Q: What does LAK on r2SCAN geometries give for Ge-doped BP (F-43m, 3.12% of P sites substituted, 1.3×10²¹ cm⁻³) (regularly spaced neutral dopants, constrained to the pristine r2SCAN cell, no SO coupling) (remark: not checked against measurements)?
A: The doping-induced shift of the lowest VBM-derived level is -1.076 eV, the VBM spectral weight (lowest split component) is 8 %, the valence band edge shift due to doping (second split component from the bottom) is 0.210 eV and the Bloch spectral weight of the second level of the split VBM in order of increasing energy is 91 %.

Task: estimate the LAK on r2SCAN geometries result for AlAs (space group F-43m) doped with 6.8×10²⁰ cm⁻³ Zn occupying 3.12% of the Al sublattice (regularly spaced neutral dopants, constrained to the pristine r2SCAN cell, no SO coupling) (remark: not checked against measurements).
Answer: doping-induced shift of the lowest VBM-derived level -0.498 eV, VBM spectral weight (lowest split component) 7 %, valence band edge shift due to doping (second split component from the bottom) 0.121 eV and Bloch spectral weight of the second level of the split VBM in order of increasing energy 91 %

Q: What does TASK on r2SCAN geometries give for Se-doped AlN (P63mc, 1.39% of N sites substituted, 6.7×10²⁰ cm⁻³) (periodic neutral dopants, r2SCAN lattice of the undoped material, dopant site symmetry m, SOC not included) (remark: not checked against measurements)?
A: The ΔE on doping, lowest split VBM level (majority spin) is -0.340 eV, the weight of the valence band maximum (VBM) state in its lowest split level, majority spin is 9 %, the doping-induced shift of the second-lowest level of the split valence band edge (majority spin) is 0.026 eV and the majority-spin spectral weight of the second-lowest level of the split valence band edge is 89 %.

Q: What does r2SCAN meta-GGA give for wurtzite CdS (P63mc) with an Cl-for-S substitution level of 1.39%, 2.8×10²⁰ per cm³ (non-SOC calculation, ordered array of charge-neutral dopants, undoped r2SCAN+rVV10 cell parameters) (remark: not checked against measurements)?
A: The doping-induced shift of the lowest VBM-derived level is -0.255 eV, the VBM spectral weight (lowest split component) is 8 %, the valence band edge shift due to doping (second split component from the bottom) is 0.000 eV and the Bloch spectral weight of the second level of the split VBM in order of increasing energy is 90 %.

Q: What does r2SCAN meta-GGA give for 3C-SiC:Pb (F-43m, [Pb] = 3.0×10²¹ cm⁻³, 6.25% of C sites) (regularly spaced neutral dopants, constrained to the pristine r2SCAN cell, no SO coupling) (remark: not checked against measurements; the doped cell is a semimetal; the valence band edge is ill-defined)?
A: The doping-induced shift of the lowest VBM-derived level is -0.621 eV, the VBM spectral weight (lowest split component) is 60 %, the valence band edge shift due to doping (second split component from the bottom) is 1.386 eV and the Bloch spectral weight of the second level of the split VBM in order of increasing energy is 32 %.

Task: estimate the TASK on r2SCAN+rVV10 geometries result for MoSe₂ (2H polytype, P63/mmc) containing 6.7×10²⁰ Si atoms per cm³ on 2.08% of its Se lattice sites (bulk layered compound, periodic impurities in the neutral charge state, lattice vectors from r2SCAN+rVV10 before doping, SOC off) (remark: not checked against measurements).
Answer: doping-induced shift of the lowest VBM-derived level -0.052 eV, VBM spectral weight (lowest split component) 90 %, valence band edge shift due to doping (second split component from the bottom) 0.965 eV and Bloch spectral weight of the second level of the split VBM in order of increasing energy 8 %

Task: estimate the HSE06 on r2SCAN geometries result for Cd-doped GaAlAs₂ (P-4m2, 6.25% of Al sites substituted, 6.8×10²⁰ cm⁻³) (ordered alloy phase, periodic dopants in the neutral charge state, undoped r2SCAN lattice vectors, spin-orbit effects omitted) (remark: not checked against measurements).
Answer: doping-induced shift of the lowest VBM-derived level -0.629 eV, VBM spectral weight (lowest split component) 7 %, valence band edge shift due to doping (second split component from the bottom) 0.142 eV and Bloch spectral weight of the second level of the split VBM in order of increasing energy 90 %

Task: estimate the r2SCAN meta-GGA result for W-doped Zn₂SnO₄ (P₄₁₂₂), 6.25% W_Zn, 1.5×10²¹ cm⁻³ (dopants: neutral and periodic, site neighbors: 6 O, lattice: undoped r2SCAN, site symmetry: 2, SOC: off) (remark: not checked against measurements).
Answer: ΔE on doping, lowest split VBM level (majority spin) -0.450 eV, weight of the valence band maximum (VBM) state in its lowest split level, majority spin 10 %, doping-induced shift of the second-lowest level of the split valence band edge (majority spin) -0.086 eV, majority-spin spectral weight of the second-lowest level of the split valence band edge 44 %, energy shift on doping of the third-lowest valence-band-edge state, majority spin 0.010 eV and SW of the third-lowest valence-band-edge sublevel, majority spin 29 %

Task: estimate the r2SCAN meta-GGA result for wurtzite CdS (P63mc) with an Al-for-Cd substitution level of 1.39%, 2.8×10²⁰ per cm³ (non-SOC calculation, ordered array of charge-neutral dopants, undoped r2SCAN+rVV10 cell parameters) (remark: not checked against measurements).
Answer: doping-induced shift of the lowest VBM-derived level -0.268 eV, VBM spectral weight (lowest split component) 9 %, valence band edge shift due to doping (second split component from the bottom) -0.002 eV and Bloch spectral weight of the second level of the split VBM in order of increasing energy 87 %

Q: What does HSE06 on r2SCAN geometries give for GaAlAs2 (P-4m2) with Cd on 12.5% of the Ga sites (1.4×10²¹ cm⁻³) (ordered alloy, periodic array of neutral dopants, at the undoped r2SCAN lattice, no spin-orbit coupling) (remark: not checked against measurements)?
A: The doping-induced shift of the lowest VBM-derived level is -0.697 eV, the VBM spectral weight (lowest split component) is 8 %, the valence band edge shift due to doping (second split component from the bottom) is 0.177 eV and the Bloch spectral weight of the second level of the split VBM in order of increasing energy is 91 %.

Q: What does r2SCAN on r2SCAN+rVV10 geometries give for HfS2 (P-3m1) with P on 2.08% of the S sites (6.2×10²⁰ cm⁻³) (bulk layered crystal, periodic array of neutral dopants, at the undoped r2SCAN+rVV10 lattice, no spin-orbit coupling) (remark: not checked against measurements; the valence band edge is ill-defined)?
A: The energy of the lowest minority-spin VBM-derived level relative to the undoped VBM is -0.248 eV, the minority-spin spectral weight of the lowest VBM sublevel is 18 %, the energy of the second-lowest minority-spin VBM-derived level relative to the undoped VBM is -0.040 eV, the minority-spin spectral weight of the second-lowest level of the split valence band edge is 52 %, the doping-induced energy shift of the third-lowest VBM-derived level, minority spin is 0.550 eV and the spectral weight fraction of the third-lowest component of the split valence band edge, minority spin is 27 %.